{"formula": "NaAgGa2Te4", "sg": "I-42m, No. 121", "xc": "MACE-MPA-0 (machine-learned potential)", "V/N [Å3/atom]": 33.6}
{"formula": "SiGeS4", "sg": "P1", "xc": "HSE06", "V/N [Å3/atom]": 23.5}
{"formula": "SnGe3Se3Te", "sg": "Amm2, No. 38", "case": "+2% isotropic strain within the (100) plane", "xc": "PBEsol", "calculated energy gap [eV]": 0.00}
{"formula": "VFeCu4", "sg": "Cmmm, No. 65", "xc": "PBEsol", "remark": "doubtful", "bulk modulus [GPa]": 167}
{"formula": "zinc blende HgS", "case": "+0.75% isotropic strain within the (001) plane", "experimental value": "unstrained HgS (β, F-43m): density = 7730 kg/m³ (298 K)", "xc": "r2SCAN", "calculated density [g/cm³]": 7.359, "average nearest-neighbor distance [Å]": 2.574, "shortest Hg–neighbor distance in the first coordination shell [Å]": 2.574, "longest Hg–X distance (X = first-shell neighbor) [Å]": 2.574, "perpendicular strain ε⊥ along the (001) normal [%]": -1.198}
{"formula": "YSe", "sg": "Pm-3m, No. 221", "xc": "optB86b-vdW", "density of states within about 0.2 eV of the Fermi energy [states/eV per atom]": 0.944, "mean carrier speed at the Fermi energy [10⁵ m/s]": 3.867}
{"formula": "Ag2TeCl6", "sg": "R-3", "case": "+1% biaxial strain in the (11-20) plane", "xc": "PET-OMAD-S+D3(BJ) (machine-learned potential)", "V/N [Å3/atom]": 23.6}
{"formula": "Li2CdSTe", "sg": "P3m1, No. 156", "case": "+4.5% isotropic strain within the (0001) plane", "xc": "LDA", "me* [m_0]": 0.13}
{"formula": "CScMo", "sg": "P3m1, No. 156", "xc": "MGGAC", "density of states within about 0.2 eV of the Fermi energy [states/eV per atom]": 0.482}
{"formula": "LaYAl2O6", "sg": "Imm2, No. 44", "case": "pressure: 9 GPa", "xc": "rev-vdW-DF2", "calculated energy gap [eV]": 4.07}
{"formula": "Pb2Hf2ZrO8", "sg": "C2/m, No. 12", "case": "pressure: 5 GPa", "xc": "r2SCAN", "calculated smallest valence-to-conduction band gap at the same k-point [eV]": 3.781}
{"formula": "Zr2Co3Ni", "sg": "R-3m, No. 166", "case": "-0.75% isotropic strain within the (10-10) plane", "xc": "r2SCAN", "density of states within about 0.2 eV of the Fermi energy [states/eV per atom]": 1.200, "elastic strain energy [meV per atom]": 1.628, "mean in-plane stress (negative in compression) [GPa]": -2.720}